First-principles data

| formula | symmetry | theory | result |
|---|---|---|---|
| Li₈Ti₄O₁₁ | P1 | r²SCAN+U | hole eff. mass (18° from [11̄0]) 2.5 mₑ; hole eff. mass (28° from [111̄]) 4.1 mₑ; hole effective mass at 19° from the c axis 10 mₑ |
| Ba₃TiMoO₈ | R3m | r2SCAN meta-GGA | electron effective mass m* 8.10 mₑ |
| rock-salt europium telluride | - | r²SCAN+rVV10 | occupation n_5d per Eu atom 1.4; occupation n_4f per Eu atom 6.9; mean energy of the filled europium 4f states measured from the Fermi level -0.30 eV; occupation n_5s per Te atom 1.6; mean energy of the filled tellurium 5s states measured from the Fermi level -11.62 eV; occupation n_5p per Te atom 4.5 |
| ZrTaSn | I4/mmm | r2SCAN meta-GGA | width of the hyperbolic frequency range 0.00 eV; mean interband ε″ (800–2500 nm) 32 |
| SrMg₅Pd₂ | Immm | r2SCAN meta-GGA | electronic density of states at the Fermi level N(EF) 0.54 per eV per atom |
| Ta₅Cu | C2/m | r2SCAN meta-GGA | reflectance at 450 nm 55 %; reflectance at 550 nm 61 %; reflectance at 633 nm 64 %; reflectance at 650 nm 64 % |
| Zn₃Ga₂Al₂ | P1̄ | r2SCAN meta-GGA | average Zn Bader charge -0.31 e; average Ga Bader charge -0.33 e; average Al Bader charge 0.79 e |
| BaPt₂Ge₂ | C2/c | r2SCAN meta-GGA | mean interband ε″ (800–2500 nm) 25 |